DFT results

At the PBE level, Pt2CdZn [P4/mmm] shows a calculated band gap of 0.0 eV.

At the r2SCAN+rVV10 level, the Ca-Th-Bi compound CaThBi4 [Cmcm] shows a volume of 31 Å³ per atom.

According to PBE-D4, the AlPO4 cancrinite framework at a temperature of 352 K and a pressure of 3.6 bar (10% CF4 in N2, evacuated to 0.02 bar) has a working capacity of 0.549 mmol/g.

According to r2SCAN, w-boron monoarsenide has a net moment of 0.0 μB per atom.

According to r2SCAN, KNa3FeH6 [R-3m] has a volume of 14 Å³ per atom.

According to r2SCAN, sodium barium strontium oxide (Na4BaSrO4) [P-3m1] has a volume of 16 Å³ per atom.

According to rev-vdW-DF2, Ba2IrI2 [R-3m] has an energy of formation of -0.7 eV per atom.

According to r2SCAN+rVV10, the Ac-Pt-Pb compound AcPt2Pb [Pmma] has an energy of formation of -0.9 eV per atom.